First-principles data

compound, method, remark, "bond strength (BDE, 0 K) [eV]"
the gas-phase dissociation IrCp(CO)(OH2) → IrCp(CO) + H2O, r2SCAN-D4//ωB97X-D3(BJ), not checked against measurements; a ground state's spin is unsure, 0.76